Computed values

interstitial N2 molecule in amorphous In-Ga-Zn oxide (In:Ga:Zn = 3:1:1) by DD-PBE0 (remark: a learned potential made the glass; not checked against measurements; a lower hop is often missed; one hop doesn't show how mobile it is) → standard deviation across sites adjoining voids of the lowest barrier height ΔE‡ for one-step relocation of N2 (net charge 0) 0.74 eV
interstitial O2 molecule in amorphous In-Ga-Zn oxide (In:Ga:Zn = 1:1:2) by HSE06 hybrid DFT (remark: a learned potential made the glass; not checked against measurements; it may sooner change its charge at most sites; a lower hop is often missed; one hop doesn't show how mobile it is; the sites that gave a value needn't be typical) → standard deviation across sites adjoining voids of the lowest barrier height ΔE‡ for one-step relocation of O2 (net charge 0) 0.47 eV
interstitial N2 molecule in a-InGaO with In:Ga = 1:2 by HISS (remark: a learned potential made the glass; not checked against measurements; a lower hop is often missed; one hop doesn't show how mobile it is) → standard deviation across sites adjoining voids of the lowest barrier height ΔE‡ for one-step relocation of N2 (net charge 0) 0.77 eV